First-principles data

[PET-OMat-S (machine-learned potential)] In2AlAs2Sb (I-4m2): volume = 29.5 A^3/atom
[WC] cubic MgO2, Ca atom occupying a Mg lattice site, sublattice concentration 1/16 (remark: doubtful: it includes the strain energy of another functional's geometry): substitution energy = -0.46 eV
[r²SCAN] YCo2AlC (Cmcm), (100) surface, 7.6 Å film: surface energy γ = 2.25 J m⁻²
[PBEsol] GaIn2Sb3 (P21, no. 4), neutral In vacancy (site 2 of 2), 24-atom simulation cell, with respect to the elemental phases (remark: doubtful): formation energy E_f = 2.13 eV
[PBEsol] MoW3Nb (Fmm2, no. 42), (010) facet, t_film = 9.0 Å: DOS within ~0.2 eV of E_F = 0.796 states/eV per atom
[SG4] Mg4ZrNb3N8 (R-3m), Pb substituting for Nb, 1 in 6 (remark: doubtful: it includes the strain energy of another functional's geometry): substitution energy = 6.46 eV
[EAM (force field)] Co3PdNi6 (P21/m) (remark: without LO-TO splitting): top zone-centre optical mode = 305 cm⁻¹
[SOGGA] LaNiCuSi2, (100) film, about 8 Å thick (on the ordered crystal's own axes), with Zn for the outermost Cu: vacuum work function = 3.95 eV
[r²SCAN] Al2Ir2La (P4/nmm, no. 129): ΔE_f = -0.97 eV/atom
[HSE06] InCaSr2N (P4/mmm, no. 123), Hf atom occupying a Sr lattice site, sublattice concentration 1/12: DOS within ~0.4 eV of E_F = 0.512 states/eV per atom
[rMS-RPBEl] CdAs4 (P21/c): DOS within ~0.4 eV of E_F = 0.079 states/eV per atom
[vdW-DF-C09] Ni2PdCo (P-6m2, no. 187), (11-20) facet, t_film = 5.1 Å (remark: doubtful: it includes the strain energy of another functional's geometry): surface energy γ = 2.79 J m⁻²